Simulation summary

Formula  System  Theory  Remark  Result
zinc blende Al0.67Sc0.33N with Be on 2.08% of the cation sites and O on 2.08% of the anion sites  stress-free, one quasi-random Al31Sc16BeN47O cell  DFT (LDA)  the same calculation in HSE06 missed its lab check  calculated bandgap energy (counting any defect levels) 2.8 eV
rocksalt-structured Al0.83Sc0.17N with substitutional Ga at a cation fraction of 8.33%  zero stress, one Al36Sc8Ga4N48 special quasirandom structure (SQS)  DFT-PBEsol  the same calculation in HSE06 missed its lab check  calculated bandgap energy (counting any defect levels) 2.2 eV
Ga-doped m-ZrO2 (P21/c), 12.5 cat% Ga, with 3.12% compensating O vacancies  zero stress, one Zr28Ga4O62 special quasirandom structure (SQS)  r²SCAN+rVV10  not checked against measurements  calculated bandgap energy (counting any defect levels) 4.1 eV
rutile TiO2  (110) film strained 50% of the way to the lattice of SnO2, space group Ima2  DD-PBE0 on r²SCAN+rVV10 geometries  not checked against measurements  calculated bandgap energy 3.2 eV